Q: What does DFT-HSE06 give for EuAl$_2$GaSi [No. 107]?
A: The transverse wave speed c$_T$ in a polycrystalline solid is 1.806 km s⁻¹ and the Θ$_D$ (elastic) is 223.9 K.

Task: estimate the PET-OMat-S (machine-learned potential) result for BeGePAs [No. 24].
Answer: atomic volume 19 Å³ per atom

Task: estimate the DFT-PBEsol result for CaNiCuSi$_2$ [No. 119] (remark: without LO-TO splitting).
Answer: highest phonon wavenumber at q = 0 (without LO–TO splitting) 383 1/cm

Task: estimate the DFT-PBEsol result for Sr$_4$Sb$_2$O [No. 107].
Answer: incompressibility 42 GPa

Task: estimate the DFT-PBEsol result for Ba$_2$CuSi [No. 160].
Answer: electron-phonon resistivity at 300 K 74 μΩ-cm

Q: What does HISS give for Ba3Zn2Sb4 [C2/m]?
A: The atomic volume is 34 Å³ per atom.

Task: estimate the rVV10 result for HfVS$_2$Te$_2$ [No. 187].
Answer: density of electronic states g(E) within roughly 0.2 eV on either side of the Fermi level 0.473 states/eV per atom, spin polarization around the Fermi energy 9.30 %, G$_H$ 16.82 GPa, VRH-averaged elastic modulus E 44.17 GPa, elastic stiffness coefficient c$_{11}$ 109.3 GPa and elastic stiffness coefficient c$_{12}$ 43.33 GPa

Q: What does DFT-r2SCAN give for KCaBr3 [Cmcm]?
A: The calculated energy gap is 5.1 eV.

Task: estimate the DFT-HSE06 result for BaCa2PBi [P4mm].
Answer: electron band mass 0.21 m_0

Task: estimate the DFT-PBEsol result for Ba$_2$Ti$_3$O$_8$ [No. 12].
Answer: orientationally averaged electronic relative permittivity ε$_r$,∞ 4.912 and direction-averaged n(0) 2.216

Task: estimate the DFT-HSE06 result for BePbSn$_2$Te$_4$ [No. 10].
Answer: density of electronic states g(E) within roughly 0.2 eV on either side of the Fermi level 0.075 states/eV per atom

Task: estimate the DFT-r2SCAN result for LiCd$_2$AlSe$_4$ [No. 82] (pressurized to 2 GPa).
Answer: lowest Γ-point phonon frequency excluding acoustic modes (imaginary reported as negative) 48.41 1/cm, orientationally averaged electronic relative permittivity ε$_r$,∞ 5.445, direction-averaged n(0) 2.333 and birefringence (n$_e$ − n$_o$) -0.036